alpha-alumina, substitutional Zn impurity at the Al site next to a substitutional C impurity at the O site (Zn_Al–C_O), charge -1, spin 1, about C1 symmetry, nucleus: O with 3 Al at 1.81 to 1.97 Å and 1 Zn at 2.16 Å, 2.64 Å from the atom with the most spin
functional: r2SCAN on HSE06 geometries
remark: in a test radical the isotropic part was over 25% off the all-electron value
isotropic ¹⁷O hyperfine coupling a: -22.4 MHz
axial ¹⁷O hyperfine coupling b (A∥ = a + 2b): -6.27 MHz